K2Mg2CuAgSe4 (space group P-1) by DFT-PBEsol => bulk modulus 19 GPa
Ag4Zn2Al (space group Cmmm), neutral point defect v_Al, relative to the pure elements, supercell of 28 atoms by DFT-HSE06 (remark: doubtful: it includes the strain energy of another functional's geometry) => formation energy 0.84 eV
TaNiAl2 (space group P4/mmm), (110)-oriented surface, d_slab = 4.0 Å by r²SCAN+rVV10 => surface energy 2.19 J/m²
Ti6Ga2O (space group Fm-3m), (111)-oriented surface, d_slab = 13.9 Å by SG4 => computed band gap 0.00 eV
ordered Ba0.5Sr0.5PtSn3 (space group Amm2) by DFT-r2SCAN => computed band gap 0.00 eV
MgZrSb2 (space group P-3m1), point defect Cu_Mg, 1 of 9 replaced by r²SCAN+SOC => substitution energy 1.40 eV
BeZn3Te4 (space group P-4m2) by DFT-r2SCAN => lattice constant a 4.237 Å, lattice constant c 12.05 Å
ZrTi2Nb6 (space group C2/m), (010) surface, 4.6 Å film by AM05 (remark: doubtful: it includes the strain energy of another functional's geometry) => surface energy 2.16 J/m²
Y2Sc4Sn3O2 (space group I4/mmm), (101) surface, 12.8 Å film by DFT-PBEsol => computed band gap 0.00 eV
CuInGa3 (space group P21/m), (010)-oriented surface, d_slab = 7.8 Å by DFT-r2SCAN => mean distance to the nearest neighbour 2.537 Å, distance between the film's outermost nuclei 6.402 Å, shortest distance between two atoms 2.425 Å
Ba4Au3 (space group R-3m), (10-11)-oriented surface, d_slab = 9.4 Å by DFT-HSE06 (remark: doubtful: it includes the strain energy of another functional's geometry) => surface energy 0.41 J/m²
Hf4Zr3C7 (space group R-3m), neutral point defect v_C (site 4 of 4), relative to the pure elements, supercell of 42 atoms by r²SCAN+SOC (remark: doubtful: it includes the strain energy of another functional's geometry) => formation energy 1.25 eV
PtCuZn3 (space group C2/c) by r²SCAN+SOC => density of states within about 0.2 eV of the Fermi level 0.292 states/eV per atom
TiMo3Te8 (space group P-6m2) by rVV10 => density of states within about 0.4 eV of the Fermi level 0.307 states/eV per atom
CdI2-type SiS2, point defect Mg_Si, 6.25% Mg-doped by DFT-HSE06 => computed widest gap near the Fermi level 1.988 eV, computed gap between filled and empty levels 0.000 eV
Nb3WV2C6 (space group Pm), neutral point defect Va_V (site 1 of 2), 24-atom simulation cell by HISS => density of states within about 0.4 eV of the Fermi level 0.275 states/eV per atom